1. Ru(0001), with a quarter layer of O in hcp hollows (2×2), surface Ru atom (bonded to H and 9 Ru; 1.2 Å below the adsorbate-free surface's top heavy atom) beside reacted HBr (split into Br (on Ru) and H (on Ru)), coverage 0.99 per nm²: r2SCAN+rVV10 (remark: other products may be lower) bond length Ru-H 1.86 Å, shortest bond length Ru-Ru 2.56 Å, longest bond length Ru-Ru 2.74 Å
2. clean RuAl(110), surface Ru atom (bonded to H, 6 Al and 4 Ru; level with the adsorbate-free surface's top heavy atom; one of 2 alike) beside reacted SiH4 (split into SiH2 (on Ru) and 2 × H (on Ru)), areal coverage of 1.00 per square nanometer: r2SCAN+rVV10 (remark: other products may be lower) bond length Ru-H 1.86 Å, shortest bond length Ru-Al 2.56 Å, longest bond length Ru-Al 2.61 Å, shortest bond length Ru-Ru 2.94 Å, longest bond length Ru-Ru 3.01 Å